Calculated properties

At the r²SCAN+rVV10 level, the band of the Si-O stretch of O bonded to Hf and Si (mixed with the Hf-O stretch of O bonded to Hf and Si; one mode per cell) at the reacting site before the step Hf-O-H* + Ti(OMe)4 → Hf-O-Ti(OMe)3* + MeOH (earlier: HfCl4 binds at O-H and loses Cl as HCl, then H2O replaces the grafted group's Cl with OH, releasing HCl (three times)) on α-cristobalite SiO2(101) with 4.9 single silanols per nm² (1.6 nm² cell) (remark: not checked against measurements) shows an out-of-plane IR intensity per cell of 370 km/mol.